First-principles data

crystal & system & functional & remark & result \\
\hline
F on O's site in amorphous InGaZnO4 of low density (4.75 g/cm³) & charge +1, as a fluoride ion, with F bonded to Ga at 1.93 Å, In at 2.19 Å, In at 2.33 Å & r²SCAN & a learned potential made the glass & highest harmonic vibrational frequency of the defect atoms (host fixed) 455 cm^-1; Bader charge of that F -0.79 e \\
O-site Cl dopant in amorphous InGaZnO (In/Ga/Zn = 1/4/1) & charge +1, as a chloride ion, with Cl bonded to Zn at 2.43 Å, Ga at 2.54 Å, In at 2.76 Å & r²SCAN & a learned potential made the glass & highest harmonic vibrational frequency of the defect atoms (host fixed) 232 cm^-1; Bader charge of that Cl -0.67 e \\
O-site F dopant in amorphous InGaZnO (In/Ga/Zn = 1/2/1) & charge -1, as a fluoride ion, with two electrons trapped near it, with F bonded to Zn at 2.01 Å, Ga at 2.15 Å & r²SCAN & a learned potential made the glass; the ion has left its site, so it's more like an interstitial near a neutral vacancy & highest harmonic vibrational frequency of the defect atoms (host fixed) 345 cm^-1; Bader charge of that F -0.81 e \\
one added water molecule (whole or as two hydroxyls) in amorphous In-Zn oxide (In:Zn = 1:2) & charge 0, as two hydroxyls, with O bonded to Zn at 1.96 Å, Zn at 1.99 Å, In at 2.21 Å, and O bonded to Zn at 1.95 Å, Zn at 2.11 Å & r²SCAN & a learned potential made the glass & highest harmonic vibrational frequency of the defect atoms (host fixed) 3601 cm^-1; mean QTAIM charge of those O atoms -1.29 e \\
interstitial F in amorphous In-Ga-Zn oxide (In:Ga:Zn = 4:2:3) & charge -1, as a fluoride ion, with F bonded to Zn at 2.14 Å, In at 2.26 Å, In at 2.30 Å & r²SCAN & a learned potential made the glass & highest harmonic vibrational frequency of the defect atoms (host fixed) 295 cm^-1; Bader charge of that F -0.80 e \\
Cl on O's site in amorphous In-Zn oxide (In:Zn = 1:3) & charge +1, as a chloride ion, with Cl bonded to In at 2.41 Å, Zn at 2.44 Å, Zn at 2.46 Å, Zn at 2.57 Å & r²SCAN & a learned potential made the glass & highest harmonic vibrational frequency of the defect atoms (host fixed) 324 cm^-1; Bader charge of that Cl -0.64 e \\
interstitial F in amorphous In-Ga oxide (In:Ga = 2:1) & charge -1, as a fluoride ion, with F bonded to Ga at 1.98 Å, In at 2.25 Å & r²SCAN & a learned potential made the glass & highest harmonic vibrational frequency of the defect atoms (host fixed) 370 cm^-1; Bader charge of that F -0.80 e \\
interstitial O in amorphous In-Ga-Zn oxide (In:Ga:Zn = 3:1:1) & charge -2, as an oxide ion, with O bonded to Ga at 1.88 Å, In at 2.04 Å, In at 2.14 Å & r²SCAN & a learned potential made the glass & highest harmonic vibrational frequency of the defect atoms (host fixed) 607 cm^-1; Bader charge of that O -1.30 e \\
fluorine-on-oxygen substitutional defect in In$_2$O$_3$ (amorphous) & charge +1, as a fluoride ion, with F bonded to In at 2.18 Å, In at 2.36 Å, In at 2.38 Å, In at 2.44 Å & r²SCAN & a learned potential made the glass & highest harmonic vibrational frequency of the defect atoms (host fixed) 336 cm^-1; Bader charge of that F -0.80 e \\
interstitial F in amorphous In-Ga oxide (In:Ga = 1:2) & charge -1, as a fluoride ion, with F bonded to Ga at 2.01 Å, Ga at 2.05 Å & r²SCAN & a learned potential made the glass & highest harmonic vibrational frequency of the defect atoms (host fixed) 373 cm^-1; Bader charge of that F -0.81 e \\
Cl on O's site in amorphous In-Ga-Zn oxide (In:Ga:Zn = 10:1:1) & charge +1, as a chloride ion, with Cl bonded to In at 2.48 Å, In at 2.54 Å, In at 2.55 Å, In at 2.57 Å & r²SCAN & a learned potential made the glass & highest harmonic vibrational frequency of the defect atoms (host fixed) 291 cm^-1; Bader charge of that Cl -0.64 e \\
substitutional N on the O site in amorphous In-Zn-O (In:Zn = 5:1) & charge -1, as a nitride ion, with N bonded to In at 2.06 Å, In at 2.10 Å, In at 2.12 Å, In at 2.18 Å & r²SCAN & a learned potential made the glass & highest harmonic vibrational frequency of the defect atoms (host fixed) 710 cm^-1; Bader charge of that N -1.51 e \\